Computed values

## Fe7Co5Ni2 (space group P2/m, no. 10), under biaxial strain of +2% in the (001) plane
PBEsol results
lattice constant a: 6.499 Å
unit cell dimension b: 2.853 Å
unit-cell parameter c: 8.462 Å
calculated density: 8.531 g/cm^3
mean nearest-neighbour distance: 2.419 Å
smallest first-neighbour distance of cobalt: 2.391 Å

## GaAlPSb (space group R3m, no. 160), under biaxial strain of -0.75% in the (0001) plane
PBEsol results
lattice constant a: 4.068 Å
unit-cell parameter c: 20.27 Å
calculated density: 4.277 g/cm^3
mean nearest-neighbour distance: 2.438 Å
smallest first-neighbour distance of gallium: 2.452 Å
longest Ga–neighbour distance in the first coordination sphere: 2.635 Å

## La3YO6 (space group R-3, no. 148), under biaxial strain of -2% in the (0001) plane
PBE results
lattice constant a: 9.962 Å
unit-cell parameter c: 12.13 Å
calculated density: 5.750 g/cm^3
mean nearest-neighbour distance: 2.310 Å
smallest first-neighbour distance of oxygen: 2.272 Å
longest O–neighbour distance in the first coordination sphere: 2.542 Å

## ZrW2MoN4 (space group P2/m, no. 10)
PBEsol results
lattice constant a: 4.980 Å
unit cell dimension b: 2.883 Å
unit-cell parameter c: 5.772 Å
calculated density: 12.24 g/cm^3
mean nearest-neighbour distance: 2.174 Å
conventional unit cell angle β: 90.02 deg

## lanthanum lutetium oxide (LaLuO3) (space group P3m1, no. 156)
PBEsol results
lattice constant a: 3.748 Å
unit-cell parameter c: 5.873 Å
calculated density: 8.412 g/cm^3
mean nearest-neighbour distance: 2.270 Å
smallest first-neighbour distance of lanthanum: 2.324 Å
longest La–neighbour distance in the first coordination sphere: 2.619 Å

## dicobalt boride (Co2B) (space group I4/mcm, no. 140), under biaxial strain of +1% in the (001) plane
LDA results
lattice constant a: 4.919 Å
unit-cell parameter c: 4.068 Å
calculated density: 8.684 g/cm^3
mean nearest-neighbour distance: 2.079 Å
smallest first-neighbour distance of cobalt: 2.101 Å
longest Co–neighbour distance in the first coordination sphere: 2.600 Å
measured: unstrained Co2B (I4/mcm): density = 8.048 g/cm³ (X-ray); unstrained Co2B (tetragonal, I4/mcm): a = 5.015, c = 4.22 Å

## ordered W0.5Mo0.5Te2 (space group P-6m2, no. 187)
rev-vdW-DF2 results
lattice constant a: 3.549 Å
unit-cell parameter c: 14.10 Å
calculated density: 8.527 g/cm^3
mean nearest-neighbour distance: 2.741 Å

## Ca2TiSnO6 (space group P4/mmm, no. 123)
r2SCAN results
lattice constant a: 3.950 Å
unit-cell parameter c: 7.869 Å
calculated density: 4.635 g/cm^3
mean nearest-neighbour distance: 2.101 Å
smallest first-neighbour distance of tin: 1.975 Å
longest Sn–neighbour distance in the first coordination sphere: 2.034 Å

## Sr2ZrVO6 (space group P4/mmm), +3% biaxial strain in the (001) plane
PBE results
lattice constant a: 5.840 Å
unit-cell parameter c: 3.991 Å
calculated density: 5.044 g/cm^3
mean nearest-neighbour distance: 2.167 Å
smallest first-neighbour distance of strontium: 2.872 Å
longest Sr–neighbour distance in the first coordination sphere: 2.920 Å

## In2AlBN4 (space group Pm, no. 6)
r2SCAN results
lattice constant a: 4.440 Å
unit cell dimension b: 3.155 Å
unit-cell parameter c: 6.495 Å
calculated density: 5.903 g/cm^3
mean nearest-neighbour distance: 1.800 Å
conventional unit cell angle β: 90.04 deg

## chromium(III) oxide (Cr2O3) (space group R-3c, no. 167)
r2SCAN results
lattice constant a: 4.955 Å
unit-cell parameter c: 13.66 Å
calculated density: 5.213 g/cm^3
mean nearest-neighbour distance: 1.966 Å
smallest first-neighbour distance of oxygen: 1.966 Å
longest O–neighbour distance in the first coordination sphere: 2.018 Å
measured: a = 4.954, c = 13.584 Å (hexagonal), density = 5.21 g/cm³ (specific gravity)

## Ti3Nb3Al2C4 (space group P-3m1, no. 164)
PBEsol results
lattice constant a: 3.083 Å
unit-cell parameter c: 18.65 Å
calculated density: 5.670 g/cm^3
mean nearest-neighbour distance: 2.248 Å
smallest first-neighbour distance of titanium: 2.076 Å
longest Ti–neighbour distance in the first coordination sphere: 2.180 Å

## ε-titanium dihydride, under biaxial strain of -0.5% in the (110) plane
PBEsol results
lattice constant a: 3.181 Å
unit-cell parameter c: 4.115 Å
calculated density: 3.979 g/cm^3
mean nearest-neighbour distance: 1.894 Å
smallest first-neighbour distance of hydrogen: 1.894 Å
longest H–neighbour distance in the first coordination sphere: 2.263 Å
measured: unstrained TiH2 (tetragonal, I4/mmm): density = 3.9 g/cm³; unstrained TiH2 (ε, face-centred tetragonal, I4/mmm): a = 4.44 Å (face-centred tetragonal cell, cathodically formed hydride layer)

## β-HGaO2 (space group Pmn21, no. 31), P = 10 GPa
PBE results
lattice constant a: 2.959 Å
unit cell dimension b: 4.284 Å
unit-cell parameter c: 4.879 Å
calculated density: 5.516 g/cm^3
mean nearest-neighbour distance: 1.372 Å
⟨d_NN⟩ (Ga site, 6-fold coordination): 1.997 Å
measured: HGaO2 (orthorhombic, Pnma) at ambient pressure: density = 5.23 g/cm³ (298 K)

## HfZr2Se6 (space group C2/m, no. 12), +1.6% uniaxial deformation along [100]
PBE+D3(BJ) results
lattice constant a: 19.67 Å
unit cell dimension b: 3.728 Å
unit-cell parameter c: 6.033 Å
calculated density: 6.266 g/cm^3
mean nearest-neighbour distance: 2.679 Å
smallest first-neighbour distance of hafnium: 2.669 Å

## In3As2Sb (space group P3m1), +0.75% uniaxial strain along [11-20]
PBEsol results
lattice constant a: 4.407 Å
unit-cell parameter c: 10.80 Å
calculated density: 5.603 g/cm^3
mean nearest-neighbour distance: 2.665 Å
smallest first-neighbour distance of antimony: 2.764 Å
longest Sb–neighbour distance in the first coordination sphere: 2.820 Å

## Ho3Fe2Ni (space group P-3m1, no. 164)
PBE results
lattice constant a: 4.785 Å
unit-cell parameter c: 5.802 Å

## BaSrZrSnO6 (space group P4/mmm, no. 123)
PBEsol results
lattice constant a: 4.134 Å
unit-cell parameter c: 16.45 Å
calculated density: 6.272 g/cm^3
mean nearest-neighbour distance: 2.222 Å

## Ti3MoSi2C6 (space group C2, no. 5), under biaxial strain of -2% in the (001) plane
r2SCAN results
lattice constant a: 10.04 Å
unit cell dimension b: 4.485 Å
unit-cell parameter c: 6.666 Å
calculated density: 4.260 g/cm^3
mean nearest-neighbour distance: 1.933 Å
smallest first-neighbour distance of molybdenum: 1.983 Å

## Pt3Cd3Sn2 (space group Pm), +3% uniaxial strain along [001]
PBEsol results
lattice constant a: 5.707 Å
unit cell dimension b: 4.224 Å
calculated density: 12.42 g/cm^3
mean nearest-neighbour distance: 2.707 Å
smallest first-neighbour distance of tin: 2.632 Å
average lateral strain: -0.938 %

## LaPd2Ge2 (space group I4/mmm, no. 139), -4.5% uniaxial deformation along [001]
r2SCAN results
lattice constant a: 4.466 Å
unit-cell parameter c: 9.673 Å
calculated density: 8.555 g/cm^3
mean nearest-neighbour distance: 2.652 Å
smallest first-neighbour distance of lanthanum: 3.292 Å
longest La–neighbour distance in the first coordination sphere: 3.388 Å
measured: unstrained LaPd2Ge2 (CeAl2Ga2 type, I4/mmm): a = 4.338, c = 10.063 Å

## LiPbNiF6 (space group P-31c, no. 163)
PBE+U results
lattice constant a: 5.245 Å
unit-cell parameter c: 9.885 Å

## HfTa2C3 (space group C2/m, no. 12), +1.5% uniaxial deformation along [010]
PBE results
lattice constant a: 5.524 Å
unit cell dimension b: 9.743 Å
unit-cell parameter c: 5.536 Å
calculated density: 13.64 g/cm^3
mean nearest-neighbour distance: 2.251 Å
smallest first-neighbour distance of hafnium: 2.281 Å

## ZrTiSn2S8 (space group P2/m), -0.8% biaxial strain in the (001) plane
PBE+D3(BJ) results
lattice constant a: 6.278 Å
unit cell dimension b: 3.556 Å
unit-cell parameter c: 11.38 Å
calculated density: 4.141 g/cm^3
mean nearest-neighbour distance: 2.506 Å
smallest first-neighbour distance of sulfur: 2.449 Å

## Ge3Sb2S3Te3 (space group Cm), +0.75% biaxial strain in the (100) plane
r2SCAN results
lattice constant a: 12.99 Å
unit cell dimension b: 5.933 Å
unit-cell parameter c: 8.969 Å
calculated density: 4.940 g/cm^3
mean nearest-neighbour distance: 2.554 Å
smallest first-neighbour distance of tellurium: 2.720 Å

## Ge2SiC (space group P3m1, no. 156), P = 8 GPa
r2SCAN results
lattice constant a: 3.594 Å
unit-cell parameter c: 11.79 Å
calculated density: 4.668 g/cm^3
mean nearest-neighbour distance: 2.088 Å
smallest first-neighbour distance of germanium: 1.928 Å
longest Ge–neighbour distance in the first coordination sphere: 2.357 Å

## La3YAl4O12 (space group Im-3m, no. 229)
PBEsol results
lattice constant a: 7.496 Å
calculated density: 6.351 g/cm^3
mean nearest-neighbour distance: 2.028 Å

## HfZrTiN3 (space group P3m1, no. 156), under biaxial strain of +2.25% in the (0001) plane
PBEsol results
lattice constant a: 3.208 Å
unit-cell parameter c: 7.499 Å
calculated density: 8.937 g/cm^3
mean nearest-neighbour distance: 2.212 Å
smallest first-neighbour distance of titanium: 2.167 Å
longest Ti–neighbour distance in the first coordination sphere: 2.215 Å

## MgFe5O8 (space group Imm2)
PBE+U results
lattice constant a: 6.073 Å
unit cell dimension b: 6.077 Å
unit-cell parameter c: 8.534 Å

## W2MoGe2Si4 (space group Cm), -1.5% uniaxial strain along [010]
PBEsol results
lattice constant a: 8.586 Å
unit cell dimension b: 3.183 Å
unit-cell parameter c: 9.761 Å
calculated density: 9.700 g/cm^3
mean nearest-neighbour distance: 2.597 Å
smallest first-neighbour distance of germanium: 2.631 Å

## WSiC2 (space group P3m1, no. 156), under biaxial strain of -2% in the (0001) plane
PBE results
lattice constant a: 3.042 Å
unit-cell parameter c: 11.28 Å
calculated density: 8.665 g/cm^3
mean nearest-neighbour distance: 1.920 Å
smallest first-neighbour distance of silicon: 1.861 Å
longest Si–neighbour distance in the first coordination sphere: 1.929 Å

## TiWCN (space group P3), at 2.5 GPa
PBE results
lattice constant a: 5.135 Å
unit-cell parameter c: 5.696 Å
calculated density: 9.870 g/cm^3
mean nearest-neighbour distance: 2.039 Å
smallest first-neighbour distance of titanium: 2.130 Å
longest Ti–neighbour distance in the first coordination sphere: 2.164 Å